Computed values

At the r2SCAN+rVV10 shifted to the HSE06 gap level, triclinic C12H17Cl3N2Pd (P-1, triclinic) shows a refractive index for 589 nm light polarised at an angle of 26° to the b-axis of 1.72, a n (λ = 589 nm, E at 24° to a) of 1.86 and a principal refractive index at 589 nm (axis inclined 61° to c) of 1.99. At the r2SCAN+U shifted to the HSE06 gap level, monoclinic LaFeWO6 (Pc, monoclinic) shows a principal refractive index at 589 nm (axis inclined 43° to c) of 2.38, a refractive index for 589 nm light polarised at an angle of 42° to the b-axis of 2.38 and a n (λ = 589 nm, E at 25° to a) of 2.39. At the r2SCAN+rVV10 shifted to the HSE06 gap level, monoclinic K4CuAgSb2 (C2/m, monoclinic) shows a refractive index along the b axis at 589 nm of 2.74, a principal refractive index at 589 nm (axis inclined 38° to c) of 3.44 and a n (λ = 589 nm, E at 36° to a) of 3.50. At the r2SCAN shifted to the HSE06 gap with spin–orbit coupling level, PtTe2F (C2/m) shows a principal refractive index at 589 nm (axis inclined 34° to c) of 3.66, a n (λ = 589 nm, E at 47° to a) of 4.15 and a refractive index along the b axis at 589 nm of 4.76. According to r2SCAN shifted to the HSE06 gap, orthorhombic Ag7S2ClF2 (Imm2, orthorhombic) has a refractive index at 589 nm for light polarized along a of 3.02, a refractive index along the b axis at 589 nm of 2.56 and a refractive index nc at 589 nm of 3.00. At the r2SCAN+rVV10 shifted to the HSE06 gap level, monoclinic Ba2PdBr6 (P21/c, monoclinic) shows a refractive index along the b axis at 589 nm of 2.03, a n (λ = 589 nm, E at 14° to a) of 2.12 and a principal refractive index at 589 nm (axis inclined 48° to c) of 2.32. At the r2SCAN+rVV10 shifted to the HSE06 gap level, trigonal Cs2LiRuI6 (P-3m1, trigonal) shows a refractive index perpendicular to the c axis at 589 nm of 2.28 and a refractive index nc at 589 nm of 2.33. At the r2SCAN+rVV10 shifted to the HSE06 gap level, monoclinic RhTeI (P21/m, monoclinic) shows a principal refractive index at 589 nm (axis inclined 10° to c) of 3.32, a n (λ = 589 nm, E at 12° to a) of 4.69 and a refractive index along the b axis at 589 nm of 4.86. According to r2SCAN shifted to the HSE06 gap, monoclinic Li2SrGeO2S2 (C2, monoclinic) has a n (λ = 589 nm, E at 4° to a) of 1.92, a refractive index along the b axis at 589 nm of 1.98 and a refractive index at 589 nm for light polarized nearly perpendicular to the ab plane of 2.10. At the r2SCAN shifted to the HSE06 gap level, Ag2Ta2O3F6 (P212121) shows a refractive index at 589 nm for light polarized along a of 1.82, a refractive index along the b axis at 589 nm of 1.80 and a refractive index nc at 589 nm of 1.80. According to r2SCAN+rVV10 shifted to the HSE06 gap, orthorhombic CsCeSiSe4 (P212121, orthorhombic) has a refractive index at 589 nm for light polarized along a of 2.22, a refractive index along the b axis at 589 nm of 2.19 and a refractive index nc at 589 nm of 2.13. According to r2SCAN+rVV10 shifted to the HSE06 gap, monoclinic C8H4Br2O2 (C2/c, monoclinic) has a refractive index along the b axis at 589 nm of 1.63, a n (λ = 589 nm, E at 40° to a) of 1.87 and a principal refractive index at 589 nm (axis inclined 14° to c) of 2.02. According to r2SCAN shifted to the HSE06 gap, trigonal PbHgCdF6 (P-31c, trigonal) has a refractive index perpendicular to the c axis at 589 nm of 1.74 and a refractive index nc at 589 nm of 1.70. According to r2SCAN+rVV10 shifted to the HSE06 gap, ReSeS (P-1) has a n(589 nm, E ⊥ ab) of 3.15, a refractive index for 589 nm light polarised at an angle of 23° to the b-axis of 4.39 and a n (λ = 589 nm, E at 6° to a) of 4.72. According to r2SCAN shifted to the HSE06 gap, AuIrS2 (P63/mmc) has a refractive index perpendicular to the c axis at 589 nm of 3.39 and a refractive index nc at 589 nm of 3.83. At the r2SCAN+rVV10 shifted to the HSE06 gap level, GaSiTe3 (P-31m) shows a refractive index perpendicular to the c axis at 589 nm of 4.10 and a refractive index nc at 589 nm of 3.29. According to r2SCAN shifted to the HSE06 gap, Na3Pu4O12 (P-1) has a refractive index for 589 nm light polarised at an angle of 51° to the b-axis of 2.27, a principal refractive index at 589 nm (axis inclined 26° to c) of 2.38 and a n (λ = 589 nm, E at 21° to a) of 2.43. According to r2SCAN+rVV10 shifted to the HSE06 gap, KNa2SbCl6 (R3) has a refractive index perpendicular to the c axis at 589 nm of 1.88 and a refractive index nc at 589 nm of 1.85. At the r2SCAN shifted to the HSE06 gap level, monoclinic Ca2Ru3O8 (C2/m, monoclinic) shows a refractive index n at 589 nm for polarisation normal to (100) of 2.25, a refractive index along the b axis at 589 nm of 3.50 and a refractive index nc at 589 nm of 5.95. At the r2SCAN+rVV10 shifted to the HSE06 gap level, monoclinic Rb6SeBr2Cl2 (C2/m, monoclinic) shows a refractive index along the b axis at 589 nm of 1.65, a principal refractive index at 589 nm (axis close to the bc-plane normal) of 1.70 and a principal refractive index at 589 nm (axis inclined 4° to c) of 1.71. At the r2SCAN shifted to the HSE06 gap level, Li3Mg2US6 (C2/m) shows a n(589 nm, E ⊥ ab) of 2.39, a refractive index along the b axis at 589 nm of 2.47 and a refractive index at 589 nm for light polarized along a of 2.47. At the r2SCAN+U shifted to the HSE06 gap level, triclinic MgMnV(PO4)2F2 (P1, triclinic) shows a principal refractive index at 589 nm (axis inclined 29° to c) of 0.92, a refractive index for 589 nm light polarised at an angle of 11° to the b-axis of 1.51 and a n (λ = 589 nm, E at 48° to a) of 1.80. According to r2SCAN shifted to the HSE06 gap, orthorhombic La2Ta3O8S2 (Pnnm, orthorhombic) has a refractive index at 589 nm for light polarized along a of 2.34, a refractive index along the b axis at 589 nm of 2.43 and a refractive index nc at 589 nm of 2.79. According to r2SCAN+U shifted to the HSE06 gap, monoclinic TiNbO4 (Cm, monoclinic) has a principal refractive index at 589 nm (axis inclined 43° to c) of 1.99, a refractive index for 589 nm light polarised at an angle of 3° to the b-axis of 2.35 and a n (λ = 589 nm, E at 19° to a) of 2.59. According to r2SCAN shifted to the HSE06 gap, hexagonal RaTcH9 (P63/mmc, hexagonal) has a refractive index perpendicular to the c axis at 589 nm of 1.94 and a refractive index nc at 589 nm of 2.00. At the r2SCAN shifted to the HSE06 gap level, tetragonal LaPuCd2Sb2O2 (P4mm, tetragonal) shows a refractive index perpendicular to the c axis at 589 nm of 3.51 and a refractive index nc at 589 nm of 3.49. At the r2SCAN+U shifted to the HSE06 gap level, orthorhombic BiMg2MnO6 (Cmcm, orthorhombic) shows a refractive index at 589 nm for light polarized along a of 2.11, a refractive index along the b axis at 589 nm of 2.03 and a refractive index nc at 589 nm of 2.09. According to r2SCAN shifted to the HSE06 gap, monoclinic MgH2P2O7 (C2/c, monoclinic) has a n (λ = 589 nm, E at 46° to a) of 1.56, a principal refractive index at 589 nm (axis inclined 35° to c) of 1.56 and a refractive index along the b axis at 589 nm of 1.63. At the r2SCAN+U shifted to the HSE06 gap level, tetragonal LiMgVF6 (P42nm, tetragonal) shows a refractive index perpendicular to the c axis at 589 nm of 1.47 and a refractive index nc at 589 nm of 1.49. According to r2SCAN shifted to the HSE06 gap, tetragonal CsTlPbF4 (I4mm, tetragonal) has a refractive index perpendicular to the c axis at 589 nm of 1.76 and a refractive index nc at 589 nm of 1.78. According to r2SCAN+rVV10 shifted to the HSE06 gap, orthorhombic KAlSb4 (Pnma, orthorhombic) has a refractive index at 589 nm for light polarized along a of 4.09, a refractive index along the b axis at 589 nm of 4.60 and a refractive index nc at 589 nm of 4.02. At the r2SCAN+rVV10 shifted to the HSE06 gap level, trigonal Cs2YScSe4 (P-3m1, trigonal) shows a refractive index perpendicular to the c axis at 589 nm of 2.51 and a refractive index nc at 589 nm of 2.39.